Simulation summary

Crystal, Symmetry, System, Functional, Remark, Ballistic-limit G/W (chemical potential shift Δμ = -0.2 eV) [G₀/nm], Ballistic-limit G/W (chemical potential shift Δμ = -0.1 eV) [G₀/nm], Ballistic-limit G/W (chemical potential shift Δμ = +0.1 eV) [G₀/nm], Ballistic-limit G/W (chemical potential shift Δμ = +0.2 eV) [G₀/nm]
Cu, #225, "unsupported 1.14-nm-thick nanosheet with (110) faces, made, thickness: 9 atomic layers, top-side adsorbate: ordered N at 5.5 atoms/nm², temperature: 300 K, transport direction: [1-10]", RPBE on rescaled r2SCAN geometries, not checked against measurements, 7.58, 9.02, 7.98, 7.38
Os, #194, "unsupported 1.08-nm-thick nanosheet with (0001) faces, made, thickness: 5 atomic layers, top-side adsorbate: ordered N at 7.7 atoms/nm², temperature: 300 K, transport direction: [11-20]", RPBE on rescaled r2SCAN geometries, not checked against measurements, 13.7, 14.5, 15.1, 15.1